Compound & Space group & Method & Computed direct gap E$_{g}$,dir [eV] \\
\hline
calcium bromide (CaBr$_{2}$) & Fm-3m, #225 & M06-SX & 5.270 \\